Calculated properties

## Ni2ZnO4 (space group #88)
DFT-PBEsol results
formation enthalpy: -1.03 eV atom⁻¹

## rock-salt NaBr
DFT-r2SCAN results
formation enthalpy: -1.91 eV atom⁻¹
experiment: formation enthalpy = -85.71 kcal/mol, or -1.858 eV/atom